Calculated properties

r2SCAN+rVV10 run on C18H14N2S4 in P2_1/c finished: calculated minimum vertical gap between the valence and conduction bands = 2.54 eV
r2SCAN+rVV10 run on RbGaHfSe3 in P2_1/m finished: NN Hf–Se separation = 2.60 Å, NN Ga–Se separation = 2.64 Å, NN Rb–Se separation = 3.42 Å
HSE06 run on Ni3InTe2 in I4/mmm finished: largest magnitude of the magnetisation integrated over one Ni-centred atomic sphere = 0.65 μ_B
r2SCAN run on CuMgSnS4 in Imma finished: net magnetization = 0.0 Bohr magnetons per atom